wurtzite GaN [P63mc], vacancy of Ga, net spin 1 μB at charge -2 and 0 μB at charge -3 | HISS + one-dimensional multiphonon theory with HSE06 coupling (remark: such values missed their lab check badly, and real capture can be far faster) | σn(T = 300 K) for direct multiphonon capture of an electron at a defect of charge -2 2.4e-21 cm²
InGaZnO4 [P2/m], vacancy of O, with its cations ordered, on the O site with 3 In + 1 Zn neighbours at a mean 2.12 Å, net spin 0 μB at charge +2 and 1 μB at charge +1, in a metastable form at charge +2 | r2SCAN + one-dimensional multiphonon theory with HSE06 coupling (remark: one charge is never the lowest (negative U); such values missed their lab check badly, and real capture can be far faster) | hole capture cross section by direct multiphonon emission at 300 K for the defect in charge state +1 2.7e-22 cm²
monoclinic HfO2 [P2_1/c], F_i center, total magnetization (μB): 2 for q = +1, 1 for q = 0, metastable minimum for q = 0 | HISS + one-dimensional multiphonon theory with HSE06 coupling (remark: the same atoms are lower as another defect; the host also self-traps holes; from an extrapolated curve; near or past the s-wave limit, so it only shows fast capture; such values missed their lab check badly, and real capture can be far faster) | hole capture cross section by direct multiphonon emission at 300 K for the defect in charge state 0 1.5e-14 cm²
wurtzite ZnO, N_O center, spin magnetic moments of 2 and 1 μB in charge states +3 and +2, respectively | HISS + one-dimensional multiphonon theory with HSE06 coupling (remark: one charge is never the lowest (negative U); the repulsion is overstated; such values missed their lab check badly, and real capture can be far faster) | hole capture cross section by direct multiphonon emission at 300 K for the defect in charge state +2 1.9e-20 cm²
wurtzite AlN [P63mc], C on N's site, net spin 1 μB at charge 0 and 0 μB at charge -1 | HSE06 + one-dimensional multiphonon theory (remark: this level is far from its measurements; from an extrapolated curve; other routes probably dominate; near or past the s-wave limit, so it only shows fast capture; such values missed their lab check badly, and real capture can be far faster) | hole capture cross section by direct multiphonon emission at 300 K for the defect in charge state -1 1.4e-15 cm² | hole capture cross section by direct multiphonon emission at 150 K for the defect in charge state -1 2e-15 cm² | hole capture cross section by direct multiphonon emission at 450 K for the defect in charge state -1 1.6e-15 cm² | Cp (300 K, direct multiphonon capture, defect charge q = -1 before capture) 1.3e-08 cm³/s | local Arrhenius activation energy of the cross-section for capturing a hole at charge -1, near 300 K 0.00 eV
Si-I, Sb_Si–v_Si, spin magnetic moments of 0 and 1 μB in charge states +1 and 0, respectively | HSE06 + one-dimensional multiphonon theory (remark: the spin is unsure; such values missed their lab check badly, and real capture can be far faster) | hole capture cross section by direct multiphonon emission at 300 K for the defect in charge state 0 2.1e-14 cm² | hole capture cross section by direct multiphonon emission at 150 K for the defect in charge state 0 2.1e-14 cm² | hole capture cross section by direct multiphonon emission at 450 K for the defect in charge state 0 1.9e-14 cm² | Cp (300 K, direct multiphonon capture, defect charge q = 0 before capture) 3.2e-07 cm³/s | local Arrhenius activation energy of the cross-section for capturing a hole at charge 0, near 300 K 0.00 eV
HfSiO4 [I41/amd], vacancy of Hf, net spin 1 μB at charge -1 and 0 μB at charge -2 | DD-r2SCAN + one-dimensional multiphonon theory with HSE06 coupling (remark: one charge is never the lowest (negative U); the carrier changes its orbital on the way; from an extrapolated curve; near or past the s-wave limit, so it only shows fast capture; such values missed their lab check badly, and real capture can be far faster) | hole capture cross section by direct multiphonon emission at 300 K for the defect in charge state -2 4.7e-14 cm²
beta-Ga2O3, As_O center, oxygen site having 3 gallium neighbours, mean distance 1.87 Å, excess of spin-up over spin-down worth 1 μB at charge +2 and 0 μB at charge +1, charge +2 relaxed to a metastable form | HSE06 + one-dimensional multiphonon theory (remark: one charge is never the lowest (negative U); the carrier changes its orbital on the way; the host also self-traps holes; from an extrapolated curve; the repulsion is overstated; such values missed their lab check badly, and real capture can be far faster) | hole capture cross section by direct multiphonon emission at 300 K for the defect in charge state +1 1.1e-19 cm² | hole capture cross section by direct multiphonon emission at 150 K for the defect in charge state +1 3.8e-21 cm² | hole capture cross section by direct multiphonon emission at 450 K for the defect in charge state +1 5.3e-19 cm² | Cp (300 K, direct multiphonon capture, defect charge q = +1 before capture) 6.9e-13 cm³/s | local Arrhenius activation energy of the cross-section for capturing a hole at charge +1, near 300 K 0.11 eV
zinc-blende GaP [F-43m], Ru on Ga's site, net spin 2 μB at charge -1 and 3 μB at charge -2 | HSE06 + one-dimensional multiphonon theory (remark: the spin is unsure; such values missed their lab check badly, and real capture can be far faster) | σn(T = 300 K) for direct multiphonon capture of an electron at a defect of charge -1 8.8e-18 cm² | σn(T = 150 K) for direct multiphonon capture of an electron at a defect of charge -1 8.7e-19 cm² | σn(T = 450 K) for direct multiphonon capture of an electron at a defect of charge -1 2.7e-17 cm² | direct multiphonon rate coefficient for electron capture at T = 300 K into the defect with initial charge q = -1 1.6e-10 cm³/s | Ea of the electron capture cross section around 300 K, defect initially in charge state -1 0.08 eV
4H-SiC, P_Si–H_i, hexagonal Si site, spin moment 1 μB in charge state +1 and 0 μB in charge state 0, metastable in charge state 0 | HISS + one-dimensional multiphonon theory with HSE06 coupling (remark: one charge is never the lowest (negative U); from an extrapolated curve; other routes probably dominate; such values missed their lab check badly, and real capture can be far faster) | σn(T = 300 K) for direct multiphonon capture of an electron at a defect of charge +1 2.1e-21 cm²
zincblende SiGe, Rh_Si center, ordered compound, not a random alloy, M_tot(q = 0) = 1 μB, M_tot(q = -1) = 0 μB | DD-r2SCAN + one-dimensional multiphonon theory with HSE06 coupling (remark: the same atoms are lower as another defect; from an extrapolated curve; other routes probably dominate; such values missed their lab check badly, and real capture can be far faster) | hole capture cross section by direct multiphonon emission at 300 K for the defect in charge state -1 1.3e-23 cm²
beta-Si3N4 [P63/m], Pt on Si's site, net spin 0 μB at charge -2 and 1 μB at charge -3 | HISS + one-dimensional multiphonon theory with HSE06 coupling (remark: the spin is unsure; the repulsion is overstated; depends on where the coupling is taken; such values missed their lab check badly, and real capture can be far faster) | σn(T = 300 K) for direct multiphonon capture of an electron at a defect of charge -2 1.6e-24 cm²
HfZrO4 [Pc], Y_Hf center, spin magnetic moments of 1 and 0 μB in charge states 0 and -1, respectively | DD-r2SCAN + one-dimensional multiphonon theory with HSE06 coupling (remark: the same atoms are lower as another defect; the host also self-traps holes; from an extrapolated curve; near or past the s-wave limit, so it only shows fast capture; such values missed their lab check badly, and real capture can be far faster) | hole capture cross section by direct multiphonon emission at 300 K for the defect in charge state -1 5.2e-13 cm²
diamond-cubic Ge [Fd-3m], v_Ge–F_i, spin magnetic moments of 0 and 1 μB in charge states +1 and 0, respectively | HISS + one-dimensional multiphonon theory with HSE06 coupling (remark: the carrier changes its orbital on the way; from an extrapolated curve; other routes probably dominate; such values missed their lab check badly, and real capture can be far faster) | σn(T = 300 K) for direct multiphonon capture of an electron at a defect of charge +1 1.7e-22 cm²
low quartz (SiO2), C_O–H_i, spin magnetic moments of 1 and 0 μB in charge states 0 and -1, respectively | DD-r2SCAN + one-dimensional multiphonon theory with HSE06 coupling (remark: depends on where the coupling is taken; such values missed their lab check badly, and real capture can be far faster) | σn(T = 300 K) for direct multiphonon capture of an electron at a defect of charge 0 1.6e-23 cm²
monoclinic ZrO2, F_i center, total magnetization (μB): 1 for q = 0, 0 for q = -1, metastable minimum for q = 0 | HSE06 + one-dimensional multiphonon theory (remark: the host also self-traps holes; from an extrapolated curve; near or past the s-wave limit, so it only shows fast capture; such values missed their lab check badly, and real capture can be far faster) | hole capture cross section by direct multiphonon emission at 300 K for the defect in charge state -1 1.2e-13 cm² | hole capture cross section by direct multiphonon emission at 150 K for the defect in charge state -1 2.8e-13 cm² | hole capture cross section by direct multiphonon emission at 450 K for the defect in charge state -1 7.5e-14 cm² | Cp (300 K, direct multiphonon capture, defect charge q = -1 before capture) 8e-07 cm³/s | local Arrhenius activation energy of the cross-section for capturing a hole at charge -1, near 300 K -0.03 eV
sapphire (Al2O3), Os_Al center, spin magnetic moments of 3 and 2 μB in charge states +2 and +1, respectively | HSE06 + one-dimensional multiphonon theory (remark: depends on where the coupling is taken; such values missed their lab check badly, and real capture can be far faster) | hole capture cross section by direct multiphonon emission at 300 K for the defect in charge state +1 5.8e-22 cm² | hole capture cross section by direct multiphonon emission at 150 K for the defect in charge state +1 6.2e-23 cm² | hole capture cross section by direct multiphonon emission at 450 K for the defect in charge state +1 2.3e-21 cm² | Cp (300 K, direct multiphonon capture, defect charge q = +1 before capture) 4.6e-15 cm³/s | local Arrhenius activation energy of the cross-section for capturing a hole at charge +1, near 300 K 0.08 eV
bixbyite In2O3 [Ia-3], Al_In center, indium site having 6 oxygen neighbours, mean distance 2.18 Å, excess of spin-up over spin-down worth 1 μB at charge +1 and 0 μB at charge 0, charge +1 relaxed to a metastable form | HSE06 + one-dimensional multiphonon theory (remark: the host also self-traps holes; from an extrapolated curve; such values missed their lab check badly, and real capture can be far faster) | hole capture cross section by direct multiphonon emission at 300 K for the defect in charge state 0 5.3e-16 cm² | hole capture cross section by direct multiphonon emission at 150 K for the defect in charge state 0 3.3e-16 cm² | hole capture cross section by direct multiphonon emission at 450 K for the defect in charge state 0 6.9e-16 cm² | Cp (300 K, direct multiphonon capture, defect charge q = 0 before capture) 2.8e-09 cm³/s | local Arrhenius activation energy of the cross-section for capturing a hole at charge 0, near 300 K 0.02 eV
sinoite (Si2N2O), v_O center, spin magnetic moments of 1 and 0 μB in charge states +1 and 0, respectively | DD-r2SCAN + one-dimensional multiphonon theory with HSE06 coupling (remark: one charge is never the lowest (negative U); from an extrapolated curve; such values missed their lab check badly, and real capture can be far faster) | hole capture cross section by direct multiphonon emission at 300 K for the defect in charge state 0 5.3e-15 cm²